First-principles data

Formula  Case  Method  Remark  Result
NO adlayer on Al-terminated Al<sub>3</sub>Ta(110)  supercell area of 1.4 nm²  rev-vdW-DF2  not checked against measurements; the surface itself rearranges; at best metastable in rev-vdW-DF2  E<sub>ads</sub> per adsorbate at 5.7 nm⁻² (average, negative = bound) -2.48 eV
cobalt (0001) surface with adsorbed PF<sub>3</sub>  supercell area of 0.85 nm²  RPBE//rev-vdW-DF2  not checked against measurements  E<sub>ads</sub> per adsorbate at 1.2 nm⁻² (average, negative = bound) -0.85 eV; E<sub>ads</sub> per adsorbate at 2.4 nm⁻² (average, negative = bound) -0.82 eV; E<sub>ads</sub> per adsorbate at 3.5 nm⁻² (average, negative = bound) -0.80 eV; E<sub>ads</sub> per adsorbate at 4.7 nm⁻² (average, negative = bound) -0.78 eV; E<sub>ads</sub> per adsorbate at 5.9 nm⁻² (average, negative = bound) -0.08 eV
(110) surface of molybdenum covered with adsorbed ethylbenzene  1.12 nm² cell, PhEt: ethylbenzene  rev-vdW-DF2  not checked against measurements  E<sub>ads</sub> per adsorbate at 0.9 nm⁻² (average, negative = bound) -2.65 eV; E<sub>ads</sub> per adsorbate at 1.8 nm⁻² (average, negative = bound) -2.56 eV; E<sub>ads</sub> per adsorbate at 2.7 nm⁻² (average, negative = bound) -2.09 eV
(110) facet of NiAl, Al/Ni-terminated, with adsorbed CH<sub>3</sub>  supercell area of 0.94 nm²  r2SCAN+rVV10//rev-vdW-DF2  not checked against measurements; lies above a mixture of thinner and denser layers in rev-vdW-DF2  E<sub>ads</sub> per adsorbate at 3.2 nm⁻² (average, negative = bound) -1.66 eV; E<sub>ads</sub> per adsorbate at 5.3 nm⁻² (average, negative = bound) -1.67 eV; E<sub>ads</sub> per adsorbate at 6.4 nm⁻² (average, negative = bound) -1.67 eV
CO adlayer on Si-terminated Mo<sub>5</sub>Si<sub>3</sub>(110)  supercell area of 1.01 nm²  r2SCAN+rVV10//rev-vdW-DF2  not checked against measurements  E<sub>ads</sub> per adsorbate at 11.9 nm⁻² (average, negative = bound) -0.95 eV
NH<sub>3</sub> adlayer on the Si-terminated TiSi(210) surface (b < c < a)  supercell area of 0.97 nm²  rev-vdW-DF2  not checked against measurements  E<sub>ads</sub> per adsorbate at 7.2 nm⁻² (average, negative = bound) -0.61 eV; E<sub>ads</sub> per adsorbate at 8.2 nm⁻² (average, negative = bound) -0.53 eV
an adlayer of cod on Ru(0001)  1.02 nm² cell, cod: 1,5-cyclooctadiene  r2SCAN+rVV10//rev-vdW-DF2  not checked against measurements  E<sub>ads</sub> per adsorbate at 1.0 nm⁻² (average, negative = bound) -2.85 eV; E<sub>ads</sub> per adsorbate at 2.0 nm⁻² (average, negative = bound) -2.28 eV; E<sub>ads</sub> per adsorbate at 2.9 nm⁻² (average, negative = bound) -2.04 eV; E<sub>ads</sub> per adsorbate at 3.9 nm⁻² (average, negative = bound) -1.44 eV
an adlayer of CH3 on W(110)  1.14 nm² cell  optB88-vdW//rev-vdW-DF2  -  E<sub>ads</sub> per adsorbate at 12.3 nm⁻² (average, negative = bound) -1.63 eV
adsorption layer of CO on the (10-11) facet of epsilon-phase TaN with nitrogen termination  supercell area of 1.12 nm²  r2SCAN+rVV10//rev-vdW-DF2  not checked against measurements; the surface itself rearranges; at best metastable in rev-vdW-DF2; a forced packing, past saturation  E<sub>ads</sub> per adsorbate at 15.2 nm⁻² (average, negative = bound) -0.59 eV
an adlayer of NH3 on Al-terminated RuAl(100)  1.07 nm² cell  RPBE//rev-vdW-DF2  not checked against measurements  E<sub>ads</sub> per adsorbate at 0.9 nm⁻² (average, negative = bound) -0.57 eV; E<sub>ads</sub> per adsorbate at 3.7 nm⁻² (average, negative = bound) -0.45 eV
layer of adsorbed CH<sub>3</sub> on Si-terminated C49 TiSi<sub>2</sub>(021) (lattice parameters a < c < b)  supercell area of 1.36 nm²  RPBE//rev-vdW-DF2  not checked against measurements  E<sub>ads</sub> per adsorbate at 0.7 nm⁻² (average, negative = bound) -2.16 eV; E<sub>ads</sub> per adsorbate at 3.7 nm⁻² (average, negative = bound) -2.02 eV; E<sub>ads</sub> per adsorbate at 5.2 nm⁻² (average, negative = bound) -1.97 eV; E<sub>ads</sub> per adsorbate at 7.4 nm⁻² (average, negative = bound) -1.89 eV; E<sub>ads</sub> per adsorbate at 8.8 nm⁻² (average, negative = bound) -1.69 eV
an adlayer of NO on Si-terminated hexagonal MoSi2(10-11)  1.07 nm² cell  r2SCAN+rVV10//rev-vdW-DF2  not checked against measurements; at best metastable in rev-vdW-DF2; may be too high, as it was run without spin  E<sub>ads</sub> per adsorbate at 0.9 nm⁻² (average, negative = bound) -2.62 eV
(100) facet of TiN, N/Ti-terminated, with adsorbed CH<sub>3</sub>  supercell area of 1.07 nm²  rev-vdW-DF2  not checked against measurements; the surface itself rearranges; a forced packing, past saturation  E<sub>ads</sub> per adsorbate at 11.2 nm⁻² (average, negative = bound) -1.15 eV; E<sub>ads</sub> per adsorbate at 12.1 nm⁻² (average, negative = bound) -0.64 eV
nickel (111) surface with adsorbed NO  supercell area of 0.85 nm²  optB88-vdW//rev-vdW-DF2  not checked against measurements  E<sub>ads</sub> per adsorbate at 1.2 nm⁻² (average, negative = bound) -2.60 eV; E<sub>ads</sub> per adsorbate at 4.7 nm⁻² (average, negative = bound) -2.59 eV; E<sub>ads</sub> per adsorbate at 7.1 nm⁻² (average, negative = bound) -2.56 eV; E<sub>ads</sub> per adsorbate at 9.4 nm⁻² (average, negative = bound) -2.53 eV; E<sub>ads</sub> per adsorbate at 11.8 nm⁻² (average, negative = bound) -2.31 eV; E<sub>ads</sub> per adsorbate at 13.0 nm⁻² (average, negative = bound) -2.18 eV
NO-covered Mo/N-terminated β-Mo<sub>2</sub>N(001) surface  supercell area of 1.08 nm²  rev-vdW-DF2  not checked against measurements; the surface itself rearranges; lies above a mixture of thinner and denser layers in rev-vdW-DF2  E<sub>ads</sub> per adsorbate at 13.0 nm⁻² (average, negative = bound) -2.41 eV
(100) facet of CoSi, Co/Si-terminated, with adsorbed NO  supercell area of 1.17 nm²  RPBE//rev-vdW-DF2  not checked against measurements  E<sub>ads</sub> per adsorbate at 0.9 nm⁻² (average, negative = bound) -2.09 eV; E<sub>ads</sub> per adsorbate at 3.4 nm⁻² (average, negative = bound) -2.06 eV; E<sub>ads</sub> per adsorbate at 5.1 nm⁻² (average, negative = bound) -2.00 eV; E<sub>ads</sub> per adsorbate at 6.8 nm⁻² (average, negative = bound) -1.62 eV; E<sub>ads</sub> per adsorbate at 8.5 nm⁻² (average, negative = bound) -1.33 eV; E<sub>ads</sub> per adsorbate at 13.7 nm⁻² (average, negative = bound) -0.69 eV